Computed values

Al$_3$P$_2$As in P6$_3$mc, no. 186; PET-MAD-S 1.6+D3(BJ) (machine-learned potential); bulk modulus K 79 GPa
Ca$_3$Al$_4$Cd$_2$ intermetallic in P$\bar{6}$2m, no. 189; PBEsol+SOC; calculated band gap 0.00 eV
Sr$_2$ScO$_3$Cl in P4/nmm, no. 129, +3% uniaxial deformation along [110], cell otherwise fixed; DFT-HSE06; calculated band gap 5.39 eV
NaIrS2 in R-3m, on the lattice of AgIrS2; DFT-r2SCAN; calculated min. direct gap 0.936 eV
ordered ScTe$_{0.5}$S$_{0.5}$ in R3m, no. 160; DFT-HSE06; mean atomic volume 20.8 A^3/atom
cesium lithium selenide CsLiSe in P4$_2$/mmc, no. 131; DFT-PBEsol; effective mass of electrons 0.32 m0
iron germanide Fe$_3$Ge in Pm$\bar{3}$n, no. 223; DFT-r2SCAN; length of lattice vector a 4.626 Å; theoretical density 8.055 g/cc; avg. NN distance r$_{NN}$ 2.381 Å; average distance between Fe and its 14 nearest neighbours 2.688 Å
ordered Ta$_{0.5}$Nb$_{0.5}$Bi in Pmm2, no. 25; DFT-r2SCAN; mean atomic volume 22.9 A^3/atom
chalcopyrite-type CuPN$_2$, -2.4% (110) biaxial strain; PET-OMat-S+D3(BJ) (machine-learned potential); mean atomic volume 9.2 A^3/atom
GaAlB$_2$P$_4$ in Amm2, no. 38; DFT-PBEsol; mean atomic volume 15.6 A^3/atom
TiNi$_4$Cu intermetallic in F$\bar{4}$3m, no. 216; SevenNet-0 (machine-learned potential); polycrystalline longitudinal elastic wave velocity v$_l$ 5.690 km s⁻¹; v$_t$ (polycrystal) 2.688 km s⁻¹; Debye temperature (elastic) 394.1 K
MgHg$_4$STe$_4$ in I$\bar{4}$m2, no. 119, -1.5% (001) biaxial strain; MACE-MPA-0 (machine-learned potential); mean atomic volume 34.1 A^3/atom
Zn3Y2Mn in P4/mmm; OFR2; density of states within about 0.4 eV of the Fermi energy 0.714 states/eV per atom; spin polarisation in the vicinity of the Fermi level -19.67 %; maximum atom-resolved spin moment 3.681 μ_B
LaMn2Ge2N in Cmmm; HSE03; mean atomic volume 16.9 A^3/atom
ordered In$_{0.2}$Ga$_{0.8}$As in I$\bar{4}$m2, no. 119; PET-OMat-S+D3(BJ) (machine-learned potential); heat of formation -0.25 eV/atom
HfVSe4 in P2/m; HSE06+D3(BJ); lowest ω$_{opt}$(Γ) (< 0 if imaginary) 93.34 cm-1
sodium silver niobium oxide Na$_2$AgNbO$_4$ in I$\bar{4}$2m, no. 121; GAM; Debye temperature (elastic) 283.1 K
lithium tin bromide LiSn$_2$Br$_5$ in P1, no. 1; DD-r2SCANH+SOC; calculated band gap 2.98 eV
Pd2GeSi in P4mm; DFT-HSE06; calculated band gap 0.00 eV
ordered Sn$_{0.25}$Si$_{0.75}$ in P$\bar{3}$m1, no. 164; PBE0 (remark: doubtful); calculated min. direct gap 1.242 eV
gold niobium telluride Au$_3$NbTe$_4$ in P$\bar{4}$3m, no. 215; PET-MAD-S 1.6 (machine-learned potential) (remark: without LO-TO splitting); ω$_{max}$(Γ) 220 cm-1
Ti$_2$GeN in R$\bar{3}$m, no. 166; DFT-PBEsol (remark: without LO-TO splitting); ω$_{max}$(Γ) 620 cm-1
ordered Ta$_{0.25}$Nb$_{0.75}$S$_2$ in R3m, no. 160; PBEsol+SOC; density of states within about 0.4 eV of the Fermi energy 0.658 states/eV per atom
Mg4SeTe3 in R3m, -0.8% biaxial strain in the (0001) plane; DSH; calculated min. direct gap 3.533 eV
Ba$_2$SrIn$_2$As$_3$P in Cm, no. 8; DFT-PBEsol; mean atomic volume 28.6 A^3/atom
cadmium tin oxide CdSn$_3$O$_4$ in Amm2, no. 38, +1% (001) biaxial strain; r2SCAN+D3(BJ); calculated band gap 0.00 eV
LaAuGaAl2 in Imm2; MACE-MPA-0 (machine-learned potential); heat of formation -0.66 eV/atom
manganese nitride Mn$_2$N in P6$_3$/mmc, no. 194, under an applied pressure of 2 GPa; LAK; mean atomic volume 8.9 A^3/atom
Zn$_2$Al$_3$ intermetallic in R$\bar{3}$m, no. 166; BLYP; lowest ω$_{opt}$(Γ) (< 0 if imaginary) 57.73 cm-1
KClF$_2$ in P6$_3$/mmc, no. 194; GAM; effective mass of electrons 1.23 m0
potassium rhodium selenide KRhSe$_2$ in R3m, no. 160, +1.5% (0001) biaxial strain; DFT-HSE06; length of lattice vector a 3.877 Å; c-axis length 21.47 Å; theoretical density 5.346 g/cc; avg. NN distance r$_{NN}$ 2.711 Å; shortest center-to-vertex distance in the Se coordination polyhedron 2.532 Å; distance from Se to its farthest first-shell neighbor 2.536 Å
calcium lead tin telluride CaPb$_2$SnTe$_4$ in P4/mmm, no. 123, +1.2% (001) biaxial strain; MACE-MPA-0 (machine-learned potential); elastic strain energy 2.886 meV per atom; average in-plane stress (σ$_{xx}$ + σ$_{yy}$)/2 (tensile > 0) 1.094 GPa